isolated Mg adatom on Ti(0001)
functional: GGA-PBEsol
remark: the program warned about an electronic state
nearest-neighbor Ti distance at the lowest-energy site: 2.54 Å
Δz from the clean surface's topmost atom, at the most stable binding site: 2.20 Å
adatom local spin magnetic moment, magnitude, by Hirshfeld analysis at the energetically most favorable site: 0.00 μ_B